Computed values

| compound | space group | system | functional | remark | result |
|---|---|---|---|---|---|
| FeNiGe₂ | Pmn2₁ | (010) surface, 5.5 Å film | PBEsol | doubtful | E_surf 2.5 J m-2 |
| KLaPdO₃ | C2/m | - | PBE | - | lattice parameter along the a axis 13.50 Å; cell length b 4.002 Å; lattice parameter c 7.626 Å; ρ 5.557 g cm⁻³; average nearest-neighbour interatomic distance 2.216 Å; cell angle beta (conventional cell) 105.4 ° |
| C | - | P substituting for C in a sheet, 1 in 32 | PBEsol | - | lattice parameter along the a axis 2.472 Å; vertical distance between the top and bottom atoms 1.256 Å; ⟨d⟩ from the doped site to its 3 NNs 1.751 Å; ΔA_atom/A_atom 1.059 % |
| ZrCr₂N₃ | Fmmm | neutral interstitial C (Cᵢ), 24-atom cell | PBEsol | - | near-Fermi-level density of states (DOS, window half-width ≈ 0.4 eV) 0.430 states/eV per atom; spin polarisation of the electronic states near the Fermi level -4.94 %; net spin magnetisation per cell 1.598 μ_B; highest spin moment of any atom 1.991 μ_B |